Simulation summary

With binary-encounter-Bethe (BEB) theory on G0W0 levels//ωB97X-D3(BJ), we obtain for gaseous TaMe4 (name: tetramethyltantalum) (remark: not checked against measurements; a structure keeps a stray imaginary mode) a maximum total EI cross section of 20.1 Å² and an electron energy E_max at peak ionization cross section of 66 eV. With TASK on r²SCAN+rVV10 geometries, we obtain for a shorted capacitor of polar (Pca21) Hf0.5Zr0.5O2 (111) between Pt(111) electrodes (6 cation planes thick, ordered alloy, fcc Pt strained to fit the film, abrupt single-domain model, polarization counted from cubic fluorite, with Nb in place of all the outermost cations and 1/2 O added for each outermost cation at its top interface, polarized toward the top interface) (remark: the same calculation in HSE06 missed its lab check; an electrode reconstructed; rough, as the potential in the film isn't linear; the film became distorted at an interface) an electron barrier Φe at the interface with negative bound polarization charge of 2.96 eV, an electron injection barrier at the electrode to which the polarization points of 2.37 eV, a hole Schottky barrier height with polarization pointing away from the interface of 2.41 eV and a hole barrier Φh at the interface with positive bound polarization charge of 2.99 eV. Calculations on an O atom (bonded to 2 In and 1 Ga at 1.81 to 2.15 Å) in amorphous oxide with a metal composition of In:Ga:Zn = 3:1:1 (defect-free, melt-quenched sample 5) with r²SCAN with semicore states (remark: such values missed their lab check; a learned potential made the glass) yield a nuclear quadrupole coupling constant C_Q of ¹⁷O of 5.85 MHz. Calculations on the reaction Si2H6* → SiH3SiH2* + H* on Rh(211) precovered with 1.7 acac per nm² (1.78 nm² cell, acac: acetylacetonate) with harmonic transition-state theory on rev-vdW-DF2 (remark: this method missed its lab check on clean surfaces' barriers; only an estimate, as no saddle converged) yield a log10 of the backward rate constant in site⁻¹ s⁻¹ at 300 °C and unit coverages of -20.7 and a log10 of the probability of reaction per impinging gas molecule at 300 °C, provided the layer does not block it of -16.5. With ωB97M-V//ωB97X-D3(BJ), we obtain for gaseous Pt(OH)2F4 (remark: the singlet is spin-contaminated, so the true gap may be twice this; strong spin-orbit coupling is left out) a ΔE(triplet → singlet) of 8.1 kJ mol⁻¹. Calculations on Mo on Ga's site in beta-Ga2O3 (space group C2/m) (charge +2, spin 1/2, on the Ga site with 6 O at a mean 2.00 Å, about Cs symmetry, nucleus: Ga with 6 O at 1.91 to 2.11 Å, 3.14 Å from the atom with the most spin, mean of 2 alike) with HSE (remark: the isotropic part lacks core polarization) yield a ⁶⁹Ga isotropic hyperfine coupling of 128 MHz and a Ga-69 dipolar hyperfine constant A_dip (A∥ = A_iso + 2A_dip) of 3.42 MHz. Calculations on the aqueous TiF3-OTi(OH)3 + HF2⁻ reaction (Ti–O cleavage, TiO2 cluster model) (3 added explicit waters, c(etchant) = 1 mol/L, via initial addition of the new group to the metal) with LC-ωPBE-D3(BJ)/SMD//B3LYP-D4 (remark: this method missed its lab check; the change with temperature is unreliable; the metal has fewer neighbors than in many solids, so may react far more easily than its film; the metal may hold too few waters; ωB97M-V's barriers on metals are below measured ones; forms with a further bridge, which can be much lower, were left out) yield a decadic logarithm of the Eyring–Polanyi rate per bond in s⁻¹ at 80 °C with etchant at 1 mol dm⁻³ of 4.0. With r²SCAN-D4/SMD//B3LYP-D4 with 12 explicit outer waters, we obtain for the aqueous-phase displacement of H2O from the [InBr(H2O)5]²⁺ ion by Br⁻ to form [InBr2(H2O)4]⁺ (remark: the same calculation in ωB97M-V/SMD missed its lab check; the method's mean absolute error on like measurements is 2.9 log units) a common logarithm of the equilibrium binding constant at 25 °C of 1.4. Calculations on those unreacted Ge-H bonds that were held in place (4 per cell) around the step S-H* + SiMe3(NMe2) → S-SiMe3* + HNMe2 on dimerized Ge(100)-(2×1) slab with one Ge–SH and one Ge–H bond per dimer (all Ge–SH on the same side of the row) (simulation cell of 1.3 nm²) with finite-field PBEsol (remark: not checked against measurements; each bond is taken as a local mode) yield a total infrared stretching intensity before the reaction step, polarised perpendicular to the surface of 37 km/mol. Calculations on the V_Zr–O complex in ZrSi2 (space group Cmcm) (Zr vacancy creation plus O insertion beside 2 Si, chemical potentials set by O2 gas and pure zirconium) with r²SCAN+rVV10 on rescaled r²SCAN geometries (remark: not checked against measurements) yield a solution energy without ZPE correction of 1.52 eV and a zero-point-corrected dissolution energy (zero-point term from r²SCAN) of 1.55 eV. Calculations on a hydrogen interstitial defect paired with a tantalum substitutional on zirconium (H_i–Ta_Zr) in m-ZrO2 (charge -1, spin 1/2, about C1 symmetry, nucleus: O with 3 Zr at 2.15 to 2.20 Å, 1 H at 2.25 Å and 1 Ta at 2.25 Å, 2.25 Å from the atom with the most spin) with r²SCAN on HSE06 geometries yield a ¹⁷O quadrupolar coupling constant CQ of 0.93 MHz and a Voronoi spin population of the atom of 0.020 electrons. With HSE06 on r²SCAN geometries, we obtain for a Ga atom (bonded to 4 O; 3.26 Å from the defect) at an O vacancy (charge +2; the missing O was bonded to 3 Ga; nearest metals Ga at 2.2 Å, Ga at 2.3 Å, Ga at 2.4 Å, Ga at 2.9 Å and Ga at 3.3 Å) in gallium zinc oxide (amorphous, 5 Ga per 1 Zn) (remark: such values missed their lab check; a learned potential made the glass) a ⁷¹Ga NMR quadrupolar coupling parameter C_Q of -22.0 MHz. Calculations on the reaction HF(g) → HF(surface, split or whole) on α-quartz SiO2(10-10) with 7.6 vicinal silanols per nm², after adsorbing 3.1 HF per nm² (1.31 nm² cell) with rev-vdW-DF2//r²SCAN+rVV10 (remark: not checked against measurements) yield a ΔEr averaged over coverage from 0 to this value of -0.74 eV and a mean ΔE_rxn from 1.5 nm⁻² up to this coverage of -0.79 eV. With HSE06 (relaxed in HSE06), we obtain for an interstitial O2 molecule in a-InGaO with In:Ga = 1:1 (remark: a learned potential made the glass; not checked against measurements; only 4 of 8 sites gave a value; it may sooner change its charge at most sites; a lower hop is often missed; one hop doesn't show how mobile it is; the sites that gave a value needn't be typical) a site-to-site standard deviation of the lowest activation energy for a single O2 hop (sites beside voids, charge 0) of 0.54 eV. Calculations on As on Ga's site near the interface of Al2O3 on As-terminated GaAs(001) (2.5 Å into the GaAs from interface 2, the lower As-terminated (001) face of GaAs against Al2O3, at a site bonded to 4 As) with HSE (remark: one site in one model; a metastable level; this method missed its lab check) yield a +1/0 CTL referenced to the VBM of amorphous Al2O3 of 3.78 eV and a (+1/0) charge transition level below the CBM of amorphous Al2O3 of 1.66 eV. With r²SCAN, we obtain for a Zn atom (bonded to 4 O; to 5 O without the defect; 2.79 Å from the defect) at interstitial H (charge +1; as a hydroxyl; nearest metals Zn at 2.4 Å, Zn at 2.4 Å, Zn at 2.5 Å, Zn at 2.6 Å and Zn at 2.8 Å) in gallium zinc oxide (amorphous, 1 Ga per 5 Zn) (remark: such values missed their lab check; a learned potential made the glass; includes a lasting rearrangement of the glass) an electric quadrupole interaction constant C_Q(⁶⁷Zn) of 27.4 MHz and an asymmetry parameter of the nuclear quadrupole interaction of 0.89. Calculations on Mn on Ta's site in Ta3N5 (space group Cmcm) (on the 8f site with 6 N neighbours at a mean 2.09 Å) with HSE (remark: less sure for a partly filled d or f shell; this method missed its lab check) yield an E(-/+) - E_VBM of 0.16 eV and an E_CBM - E(-/+) of 2.11 eV. Calculations on CF3C(O)CC(CF3)O adsorbed on Al/Cu-terminated η2-CuAl (001) (b < c < a axis convention) with RPBE//rev-vdW-DF2 (remark: the same calculation in rev-vdW-DF2 missed its lab check) yield a formation energy ΔEf with respect to gaseous H2O, CH4, HF and H2 of 10.33 eV. Calculations on gaseous SiF(NMe2)2 (name: bis(dimethylamido)fluorosilicon) with CCSD(T)//ωB97X-D3(BJ) (remark: not checked against measurements) yield a vertical ionization potential of 7.22 eV, an adiabatic ionization potential of 5.80 eV, an electron affinity (vertical) of 0.50 eV, an electron affinity E(optimized neutral) − E(optimized anion) of 1.34 eV and a VDE (anion) of 2.01 eV. Calculations on the recoil ejection of HfF4 from the surface of reconstructed, initially unterminated m-HfO2(001) with 2 F substituting for each O (11.4 per nm²) (19.1 eV recoil along the outward surface normal applied to HfF4 as a unit, bridging ligands included, 2 Hf-O, 1 Hf-F and 4 F-Hf surface bonds, Hf 1.22 Å beneath the topmost atom, 1.06 nm² supercell, T = 0 K, single MD trajectory) with r²SCAN molecular dynamics (remark: may be off, as the trajectory didn't conserve energy well) yield an increase in potential energy at t = 134.59 fs of 10.31 eV, an increase in potential energy at t = 164.08 fs of 10.75 eV, an increase in potential energy at t = 195.78 fs of 11.34 eV, an increase in potential energy at t = 235.88 fs of 11.37 eV, an increase in potential energy at t = 275.18 fs of 12.47 eV and an increase in potential energy at t = 316.13 fs of 12.77 eV. Calculations on acac⁻ formation by DEA to gaseous Pd(NH2)(acac), with Pd(NH2) as the neutral co-fragment (acac: acetylacetonato) with B2GP-PLYP-D3(BJ)//ωB97X-D3(BJ) (remark: not checked against measurements) yield a minimum energy thermochemically required for the reaction at 0 K of 0.29 eV. Calculations on BeO (space group P6_3mc) (wurtzite-type, stretched along [2-1-10] with transverse and shear stresses relaxed to zero) with r²SCAN (remark: past the first instability in r2SCAN) yield a bond distance r_Be–O (bond with the largest elongation, ε_tensile = 22.5%) of 1.845 angstrom, a bond distance r_Be–O (bond with the largest elongation, ε_tensile = 25%) of 1.871 angstrom, a bond distance r_Be–O (bond with the largest elongation, ε_tensile = 27.5%) of 1.896 angstrom, a bond distance r_Be–O (bond with the largest elongation, ε_tensile = 30%) of 1.921 angstrom and a bond distance r_Be–O (bond with the largest elongation, ε_tensile = 32.5%) of 1.946 angstrom. With HSE06 on r²SCAN geometries, we obtain for a Zn atom (bonded to 4 O and 1 H; to 4 O without the defect; 1.84 Å from the defect) at an O vacancy holding one H (charge -1; as H on metal; the missing O was bonded to 3 In and 1 Zn; nearest metals In at 1.9 Å, In at 2.1 Å, In at 2.6 Å, Zn at 2.7 Å and In at 2.9 Å) in indium zinc oxide (amorphous, 2 In per 1 Zn) (remark: such values missed their lab check; a learned potential made the glass; it may ionize in a larger cell; metals trap two of the electrons, and in HSE06 such forms are almost never as stable as charge +1) an electric quadrupole interaction constant C_Q(⁶⁷Zn) of 35.8 MHz. With HISS, we obtain for a Ge DB (Si3≡Ge•) near the relaxed-Si0.75Ge0.25(001)/SiO2 interface (0.5 Å into the Si0.75Ge0.25 from interface 2, total charge 0, reaction: Ge• + H2 → Ge-H + H) (remark: one path at one site in one model; the same calculation in HSE06 missed its lab check) a reaction energy from isolated reactants to isolated products of 1.16 eV. Calculations on tellurium at a substitutional site paired with bismuth at a substitutional site (Te_Si–Bi_Si) in Si (spin magnetic moments of 0 and 1 μB in charge states +3 and +2, respectively) with DD-r²SCAN (remark: one charge is never the lowest (negative U); the pair isn't bound at some charges) yield an E(2+/3+) - E_VBM of 0.09 eV and an E_CBM - E(2+/3+) of 1.06 eV. With r²SCAN+rVV10, we obtain for the band of the antisymmetric Al-N stretch of NH bonded to three Al (one mode per cell) at the reacting site after the step N-H* + Hf(NEtMe)4 → N-Hf(NEtMe)3* + HNEtMe on AlN(10-10) fully covered with Al–NH2 and N–H groups (one adsorbate per top-layer Al or N) (simulation cell of 0.9 nm²) (remark: noisy force constants; the product may have lower forms) a Cartesian interatomic force constant along the bond of 9.5 eV/Å² and a fraction of the band's vibrational character from the assigned motion of 74 %. With TASK, we obtain for the C interstitial near the Al2O3/4H-SiC(0001) interface (a-Al2O3 on 4H-SiC(000-1), C face, interface 2, 4.0 Å into the Al2O3, neighbours 1 Al, 2 O at q = +2, 5 Al at q = -4) (remark: one site in one model; shallow levels aren't counted; includes a wider rearrangement of the stack; the defect moves or rebonds away from this site; its depth differs with its charge) a lowest-formation-energy charge state with the Fermi level at the valence band edge of 4H-SiC of 2 e and a stable charge q for a Fermi energy at the 4H-SiC conduction-band edge of -4 e. Calculations on an O atom (in C4H10AlO3; bonded to H, O and Al; donating an H bond to O) of the adsorbed product of the step O-AlEt2* + O3 → O-AlEt(CH2CH2-OOOH)* (earlier: AlEt3 monomer binds at O-H and loses Et as C2H6) on hydroxylated α-Al2O3(0001) slab carrying 15.3 bridging OH groups per square nanometer of surface (adsorbate coverage of 0.73 per nm²) with r²SCAN ΔSCF on r²SCAN+rVV10 geometries (remark: its lab check passed, but had no case like this; the product may have lower forms; less sure, as electrons probably drifted into a level that the hole pulls down) yield an O 1s BE (vs. E_vac of the adsorbate-free surface, one-point calibration to experiment) of 537.72 eV, an oxygen 1s core-electron binding energy shift (ΔCEBE) from the same level in the substrate of 3.48 eV and a final-state term of ΔEB(O 1s) relative to the substrate peak of -0.01 eV. Calculations on carbon on the phosphorus sublattice at the In-core 30° Shockley partial dislocation in InP (space group F-43m) (Burgers vector 1/6⟨112⟩, line along ⟨110⟩, glide plane (111), core structure: glide set, with its core atoms paired along the line, one defect per 16.7 Å of line) with r²SCAN yield a shortest interatomic distance from C in the bulk crystal (charge state -1) of 2.22 angstrom and a q_Löwdin(C), bulk, defect charge -1 of -0.84 e. Calculations on the third TS in the aqueous-phase acid hydrolysis of the Ge-O bond of Ge(OH)3-OGe(OH)3 (a cluster model of GeO2) with H3O⁺ (2 further explicit waters, etchant at 1 mol/L, associative path; at this point: Ge-O breaks and H transfer) with ωB97M-V/SMD//B3LYP-D4 yield a Ge-O WBO (bond to leaving group) of 0.25, a partial charge on the central Ge from IAO population analysis of 1.76 e and an IAO atomic charge on the departing O atom of -0.79 e. With ωB97X-D3(BJ), we obtain for the exit-channel complex of the gas-phase MoO2(CH3)Cl + Al(CH3)3 → MoO2(CH3)2 + Al(CH3)2Cl ligand exchange (spin singlet) a Mo–Cl distance (bond broken in the reaction) of 2.68 angstrom, a MBO of the Mo–Cl bond that breaks in the reaction of 0.52, an Al–C distance (bond broken in the reaction) of 4.03 angstrom, a MBO of the Al–C bond that breaks in the reaction of 0.00, a r(Mo–C) for the bond made in the reaction of 2.09 angstrom and a Mo-C Mayer bond order (bond formed by the reaction) of 1.14. Calculations on a gold substitutional on hafnium (Au_Hf) in ordered Hf0.5Zr0.5O2 (space group Pc) (polar orthorhombic phase, Hf and Zr in alternate (001) planes, charge -2, spin 1/2, about C1 symmetry, nucleus: Zr with 7 O at 2.05 to 2.23 Å, 3.44 Å from the atom with the most spin) with PBEsol on HSE06 geometries (remark: not checked against measurements) yield a quadrupolar coupling constant of ⁹¹Zr of -20.7 MHz.